{"formula": "Cr3N5Nb2", "sg": "P-6m2, No. 187", "xc": "LDA", "remark": "doubtful: it includes the strain energy of another functional's geometry", "formation enthalpy [eV atom⁻¹]": -1.25}
{"formula": "O6PPdSr", "sg": "P312, No. 149", "xc": "BLYP", "formation enthalpy [eV atom⁻¹]": -1.66}
{"formula": "Li2MgSi", "sg": "F-43m, No. 216", "xc": "PET-OMAD-S (machine-learned potential)", "formation enthalpy [eV atom⁻¹]": -0.26}
{"formula": "Ni7PdPtRu3", "sg": "Pmmm, No. 47", "xc": "SevenNet-l3i5 (machine-learned potential)", "formation enthalpy [eV atom⁻¹]": 0.12}
{"formula": "Al4In2LuY", "sg": "P4/mmm, No. 123", "xc": "r2SCAN", "formation enthalpy [eV atom⁻¹]": -0.41}
{"formula": "CsAuZnSe2", "sg": "Cmme", "xc": "MACE-MPA-0 (machine-learned potential)", "formation enthalpy [eV atom⁻¹]": -0.76}
{"formula": "CuGe2S3", "sg": "P-3m1, No. 164", "xc": "PET-OMAD-S (machine-learned potential)", "formation enthalpy [eV atom⁻¹]": -0.25}
{"formula": "HfPd5", "sg": "Cmmm, No. 65", "xc": "PET-OMat-S (machine-learned potential)", "formation enthalpy [eV atom⁻¹]": -0.64}
{"formula": "Hf4Se8Te2Ti", "sg": "P3m1, No. 156", "xc": "vdW-DF-cx", "remark": "doubtful: it includes the strain energy of another functional's geometry", "formation enthalpy [eV atom⁻¹]": -1.23}
{"formula": "Mn4Si3SnSr2", "sg": "Amm2, No. 38", "xc": "HSE06", "remark": "doubtful: it includes the strain energy of another functional's geometry", "formation enthalpy [eV atom⁻¹]": -0.06}
{"formula": "Pb6SSeTe4", "sg": "Cm, No. 8", "xc": "SCAN+rVV10", "remark": "doubtful: it includes the strain energy of another functional's geometry", "formation enthalpy [eV atom⁻¹]": -0.43}
{"formula": "PbNb2S6", "sg": "P-31m", "xc": "r²SCAN-L", "remark": "doubtful: it includes the strain energy of another functional's geometry", "formation enthalpy [eV atom⁻¹]": -0.91}
{"formula": "AlCo5NbTi", "sg": "Pmm2, No. 25", "xc": "HSE06", "formation enthalpy [eV atom⁻¹]": 0.06}
{"formula": "Ga2Ti", "sg": "Cmmm, No. 65", "xc": "SevenNet-0 (machine-learned potential)", "formation enthalpy [eV atom⁻¹]": -0.47}
{"formula": "NbRh3", "sg": "P63/mmc, No. 194", "xc": "RPA@r²SCAN", "formation enthalpy [eV atom⁻¹]": -0.56}
{"formula": "Au6CrIn", "sg": "P4/mmm, No. 123", "case": "in the ferromagnetic phase", "xc": "rSCAN", "remark": "doubtful: it includes the strain energy of another functional's geometry", "formation enthalpy [eV atom⁻¹]": -0.08}